Computed values

At the DFT-HSE06 level, silicon diffusion via Si¹⁺-O-Si⁴⁺ at the -0.1% strained SiO2/Si(110) interface (model A, across 8, Si-O-Si bond angle 135°) shows an E_f (relative to the atom in c-Si) of 2.75 eV, a reaction energy of the hop of 1.34 eV and an E_m of 1.94 eV.